- CuSbTeSe [R3m]: RPBE (remark: doubtful: the gap is so narrow that the bands may be inverted) conduction-band effective mass 0.06 mₑ
- Rb2Cr2O7 [No. 15], uniaxially strained by -3% along [010]: DFT-LDA (remark: doubtful) conduction-band effective mass 7.67 mₑ
- 14H-SiC, (0001) in-plane biaxial strain of -1.2%: GFN1-xTB (tight binding) conduction-band effective mass 0.64 mₑ [measured: unstrained SiC (phase not stated): electron mass 0.6 m_e (mean value)]
- WMoTe4 [P-3m1]: GLLB-SC conduction-band effective mass 0.50 mₑ
- LaAlTa2O8 [P2]: r2SCAN meta-GGA (remark: doubtful) conduction-band effective mass 3.12 mₑ
- ZrS2 [No. 164]: GGA-PBEsol conduction-band effective mass 0.55 mₑ
- BiGaS3 [No. 11]: GGA-PBEsol conduction-band effective mass 0.40 mₑ
- Mg2C2O3Se3 [C2], on the lattice of Mg2C2O3S3: GGA-PBE (remark: doubtful) conduction-band effective mass 1.80 mₑ